Computed values

Within r²SCAN+rVV10, C5H10F2N2 (C2/c, monoclinic) is found to have a CBM effective mass of 2.10 m0.
Eu2Pt3Sn5 (Cmc21, orthorhombic) was studied in DFT-r2SCAN, where its mean Eu Bader volume equals 19.1 Å³, its mean Pt Bader volume equals 25.6 Å³ and its mean Sn Bader volume equals 22.1 Å³.
Within r²SCAN+rVV10, SrLa5As6 (C2/m) is found to have a ⟨q_Bader⟩(Sr) of 1.42 e, a ⟨q_Bader⟩(La) of 1.67 e and a ⟨q_Bader⟩(As) of -1.63 e.
GaRu2Zr (Fm-3m, cubic) was studied in DFT-r2SCAN, where its nearest-neighbour Ru–Ga distance equals 2.71 Å and its nearest-neighbour Ru–Zr distance equals 2.71 Å.
Within DFT-r2SCAN, HfPtSi (Pnma, orthorhombic) (remark: metallic, and in good metals electrons carry most of the heat) is found to have a Pugh ratio (K/G) of 1.86, a longitudinal speed of sound of 5.04 km s⁻¹, a v_t of 2.82 km s⁻¹, a v_m of 3.14 km s⁻¹, a Debye characteristic temperature of 371 K and a minimum phonon thermal conductivity of 0.94 W/m·K.
LiGaP2Se6 (P-31c) was studied in r²SCAN+rVV10, where its m_n* parallel to the (001) plane equals 0.22 m0 and its effective electron mass in the c direction equals 0.32 m0.
Ca2LaNSi (P4/mmm, tetragonal) was studied in DFT-r2SCAN, where its partial DOS of Ca 3d states at E_F per eV and Ca atom equals 0.010, its partial DOS of La 5d states at E_F per eV and La atom equals 0.031, its partial DOS of La 4f states at E_F per eV and La atom equals 0.007, its partial DOS of Si 3p states at E_F per eV and Si atom equals 0.054 and its partial DOS of N 2p states at E_F per eV and N atom equals 0.001.
CsLaO3Pd (C2/m, monoclinic) was studied in DFT-r2SCAN, where its cell volume per atom equals 18.0 A^3/atom.
Within DFT-HSE06, BiGaRh2S6 (P21/m, monoclinic) is found to have a calculated E_g^dir of 1.98 eV, a calculated fundamental gap including spin–orbit effects of 1.55 eV and a calculated minimum direct band gap with spin-orbit coupling of 1.79 eV.
Within DFT-r2SCAN, O20PaTh9 (P-1, triclinic) is found to have a n(Th 6d) per atom summed over filled states of 1.3, a centroid of the occupied Th 6d PDOS (E_VBM = 0) of -6.37 eV, a n(Th 5f) per atom summed over filled states of 0.6, a centroid of the occupied Th 5f PDOS (E_VBM = 0) of -5.07 eV, a n(Pa 6d) per atom summed over filled states of 1.4 and a centroid of the occupied Pa 6d PDOS (E_VBM = 0) of -6.44 eV.
La2NiGaSi2 (Imm2) was studied in DFT-r2SCAN, where its density of states at the Fermi energy equals 0.49 per eV per atom.
AgGe4Sr2Zn3 (P-4m2, tetragonal) was studied in DFT-r2SCAN, where its average interband dielectric loss factor ε″ over the 800–2500 nm band equals 27.